DFT (PBEsol) gives Ni3Ag2IrCu9 [Cm] a theoretical energy band gap of 0.0 eV.

HSE12s gives Sc4PtNi2Al [R-3m] ((0001) in-plane biaxial strain of -1.5%, no out-of-plane cell relaxation) a theoretical energy band gap of 0.0 eV.

HSE06 hybrid DFT gives AgCdGaTe3 [Cc] a theoretical energy band gap of 0.8 eV.

HSE06 hybrid DFT gives GaAl2P3 [P3m1] (+1.6% uniaxial strain along [0001], other dimensions held) a theoretical energy band gap of 2.3 eV.